{"formula": "Li/Ta co-substituted wurtzite GaN with cation-site fractions of 4.17% Li and 4.17% Ta", "case": "stress-free, one Ga44Li2Ta2N48 SQS, homogeneous ferroelectric reversal along the path through the layered-hexagonal nonpolar reference", "xc": "HSE06 on r2SCAN+rVV10 geometries", "remark": "not checked against measurements", "ferroelectric switching barrier [meV per formula unit]": 385.7}
{"formula": "polar orthorhombic Hf0.5Zr0.5O2 (space group 29) with cation-site Ca at 6.25% and compensating O vacancies on 3.12% of the O sublattice", "case": "(001)-oriented film at +2% epitaxial strain, biaxial, one Hf15Zr15Ca2O62 special quasirandom structure, uniform switching through the Pbcm phase, oxygen ions passing through the cation planes", "xc": "DFT (r2SCAN)", "remark": "not checked against measurements", "ferroelectric switching barrier [meV per formula unit]": 158.7, "E_reversed − E_initial (dopants fixed in place) [meV per formula unit]": 1.3, "half the switched polarization along c [μC/cm2]": 67.9}